Computed values

[r2SCAN] AuAl (#11), C at a vacancy of Au near Au on Al's site, replacing one 2e Al atom whose nearest neighbor is Au at 2.61 Å, cell with β = 92° (remark: not checked against measurements; a lower pair with a displaced host atom isn't counted; may depend on the cell's size): formation energy relative to the most stable C site in the extreme Au-rich limit, where a native defect has zero formation energy = 0.10 eV, formation energy relative to the most stable C site in the extreme Al-rich limit, where a native defect has zero formation energy = 2.03 eV, formation energy relative to the most stable C site, at the midpoint of the chemical potential range = 1.07 eV
[RPBE ΔSCF on r²SCAN+rVV10 geometries] bare Co(0001), surface Co atom (bonded to 9 Co, and to Al of the adsorbate; 0.1 Å below the adsorbate-free surface's top heavy atom; one of 2 alike) beside the adsorbed product of the step AlCl3 → AlCl2* + Cl*, coverage 1.19 per nm² (remark: its lab check passed, but had no case like this; the product may have lower forms; about the mean of a spin-split line): binding energy offset of the cobalt 2p3/2 photoemission peak from the substrate's own peak = -0.07 eV
[LDA on r²SCAN+rVV10 geometries] wurtzite Zn0.67Mg0.33O(0001) film sandwiched between two Au(111) electrodes under short-circuit boundary conditions, thickness 8 cation planes, cation-ordered alloy (zigzag chains of the less abundant cation), fcc-Au strained in plane to the ferroelectric, atomically sharp interfaces, monodomain (remark: the same calculation in HSE06 missed its lab check; an electrode reconstructed; a band edge may be pinned at the Fermi level): Schottky barrier for electrons Φ_Bn (P away from the contact) = 0.77 eV, Schottky barrier for electrons Φ_Bn (P toward the contact) = 0.26 eV, hole Schottky barrier height with polarization pointing away from the interface = 0.90 eV, p-type SBH (polarization into the interface) = 1.42 eV
[rev-vdW-DF2//r²SCAN+rVV10] 4H-SiC(0001), with one H on each top Si atom, after replacing 3.1 H per nm² by Br, 0.98 nm² cell (remark: on the hexagonally stacked one of this polytype's two terraces; r2SCAN+rVV10 missed its lab check on level shifts): vacuum level shift relative to the unmodified surface, referenced to the electrostatic potential deep in the slab = 0.31 eV
[r2SCAN] self-trapped holes (a peroxide at charge +2) in amorphous In-Ga-Zn oxide (In:Ga:Zn = 2:1:2), site: O at the VBM (atoms within a few Å), original neighbours Zn 1.91 Å, Zn 1.95 Å, In 2.04 Å, Zn 2.22 Å (remark: a learned potential made the glass; not checked against measurements, and a related check on crystals missed; one site in one model; the holes would rather be in the valence band): (2+/0) transition level below the conduction band = 1.36 eV, (2+/0) transition level above the valence band = -0.09 eV
[r²SCAN with HSE06 band edges] luzonite Ga3AlAs4 (P-43m), Co on Ga's site, an ordered alloy (remark: this method missed its lab check): most positive stable charge = 0.00 e, lowest stable charge state q = -1 e
[HSE06] regular Si atom (as a self-trapping site) near the interface of SiO2 on Si3N4, within a-Si3N4, 5.4 Å beyond interface 1, first shell of 4 N (remark: one site in one model; the carrier is trapped on other atoms nearby; this method missed its lab check): Fermi level above the amorphous Si3N4 VBM at which charge states 0 and -1 have equal formation energy = 3.32 eV, (0/-1) charge transition level below the CBM of amorphous Si3N4 = 1.13 eV, Fermi level above the amorphous SiO2 VBM at which charge states 0 and -1 have equal formation energy = 5.73 eV, (0/-1) charge transition level below the CBM of amorphous SiO2 = 1.74 eV
[r2SCAN] PtAl2 (#225), cubic fluorite, compressed along [110] with the remaining strain components free to relax: small-strain Young's modulus = 124 GPa
[r²SCAN+rVV10] MgCp2 adsorbed on bare anatase TiO2(101), molecular adsorption, coverage 0.86 nm⁻² (remark: not checked against measurements; partly dissociated, with a bond stretched by over 18%): adsorption energy E_ads (negative = exothermic) = -1.45 eV
[rev-vdW-DF2] α-cristobalite SiO2(101) surface with 4.9 single silanol groups per nm², band of the Si-O stretch of OH bonded to Si (mixed with the torsion of OH bonded to Si; 2 modes per cell) at the reacting site after the step O-H* + Hf(NEtMe)4 → O-Hf(NEtMe)3* + HNEtMe, simulation cell of 1.6 nm² (remark: the product may have lower forms): avg. bond length (stretching bonds) = 1.618 angstrom
[LAK with a full core hole on r²SCAN geometries] amorphous In-Zn oxide (In:Zn = 5:1), O atom (neighbours In at 2.18 Å (which has 6 O), In at 2.18 Å (6 O), In at 2.39 Å (6 O), In at 2.50 Å (6 O)), defect-free, quenched sample 2, 1 eV broadening, energy scale calibrated to ZnO's measured peak (remark: such values missed their lab check; a learned potential made the glass): E_onset (O K-edge, σ = 0.25 Mb) = 531.21 eV, E_centroid (O K-edge XAS, 528–548 eV) = 537.56 eV, 1st peak energy in O K-XANES (of 3 peaks) = 533.2 eV, O K-edge absorption peak energy (2nd of 3 peaks) = 536.3 eV, photon energy at the 3rd of 3 O K-edge absorption maxima = 539.3 eV
[PBEsol ΔSCF on r²SCAN+rVV10 geometries] amorphous HfO2 with 6.7 F per nm², F atom (bonded to Si, and to Hf of the surface; one of 3 alike) of intact adsorbed SiF4, coverage 0.84 per nm² (remark: not checked against measurements; one small patch, and a learned potential made the glass; the surface is metastable, as it has a lower form; a bond of the surface opens): F 1s binding energy shift relative to F bonded to Si in gas-phase SiF4 = -2.73 eV
[PBEsol ΔSCF on HSE06 geometries] SiO2-covered GaN(1-100), Si atom (bonded to 4 O at 1.58 to 1.67 Å; 2.8 Å from the defect's centre; 1.8 Å into the amorphous SiO2 from the interface) at an N vacancy with added 2 H (charge +3; 0.3 Å into the amorphous SiO2 from the interface) in a stack (remark: atoms' shifts narrowly missed their lab check; one small model of the interface; atoms move off their sites; the passivant doesn't stay bonded at the defect; a lower structure may be missing; the frozen core made Si's shifts 12% too large in test molecules): change in the same atom's Si 2p binding energy on introducing the defect = 1.57 eV, ΔE_B^initial(Si 2p) vs. the same atom without the defect = 1.42 eV, final-state (screening) contribution to the Si 2p binding energy shift relative to the same atom in the defect-free structure = 0.15 eV
[r2SCAN] ZB ZnO containing cerium dopants on 4.17% of cation sites and compensating cation vacancies at a site fraction of 4.17%, fully relaxed Zn44Ce2O48 supercell, one special quasi-random structure (remark: not checked against measurements): relative energy with respect to the wurtzite phase = 18.9 meV per formula unit
[DD-r²SCAN] zircon-type HfSiO4, defect pair of Y incorporated on the Hf sublattice and F incorporated on the O sublattice, lowest-energy configuration for each charge state (remark: not checked against measurements): relaxation volume of the defect with charge +1, electron chemical potential at the VBM = 10.0 Å^3, ΔV_rel (q = +1, E_F = E_C) = 13.9 Å^3
[harmonic transition-state theory on optB88-vdW//rev-vdW-DF2] the reaction Si3H8* + Br* → SiH3SiH2SiH2* + HBr* on Si-terminated tetragonal MoSi2(112) precovered with 6.5 Br per nm², 1.24 nm² cell (remark: the same calculation in rev-vdW-DF2 missed its lab check on clean surfaces' barriers; the surface itself rearranges; the layer has a lower arrangement that the search missed; the barrier may be too high, as the path starts above the reactants' lowest state; the layer rearranges into a higher form than its reference, and a lower one may exist): common logarithm of the rate constant of the forward reaction in s⁻¹ per site, at 200 °C and unit coverages = -14.6, common logarithm of the rate constant of the forward reaction in s⁻¹ per site, at 300 °C and unit coverages = -10.0, common logarithm of the rate constant of the forward reaction in s⁻¹ per site, at 400 °C and unit coverages = -6.7